{"formula": "SiHCl₃(a) → SiHCl₂(a) + Cl(a) on the Ru(0001) facet", "xc": "harmonic transition-state theory on rev-vdW-DF2", "remark": "this method missed its lab check on barriers; it probably has a faster way to split; the saddle is mainly another motion than the bond's breaking; further bonds break past the saddle", "log10 of the forward rate constant in s⁻¹ (200 °C)": 10.6, "log10 of the forward rate constant in s⁻¹ (300 °C)": 11.0, "log10 of the forward rate constant in s⁻¹ (400 °C)": 11.2, "log10 of the backward rate constant in s⁻¹ (300 °C, per site at unit coverages)": -13.5, "log10 of the reaction probability per collision from the gas (300 °C)": -0.8}
{"formula": "elementary step Mo(C₂H₄)F₅* + * → MoF₅* + C₂H₄* on Mo(110)", "xc": "harmonic transition-state theory on rev-vdW-DF2", "remark": "this method missed its lab check on barriers", "log10 of the forward rate constant in s⁻¹ (200 °C)": 12.0, "log10 of the forward rate constant in s⁻¹ (300 °C)": 12.2, "log10 of the forward rate constant in s⁻¹ (400 °C)": 12.3, "log10 of the backward rate constant in s⁻¹ (300 °C, per site at unit coverages)": -0.1}